First-principles data

According to SevenNet-0 (machine-learned potential), Al2Co5 (R-3m) has a volume per atom of 11.4 Å3/atom.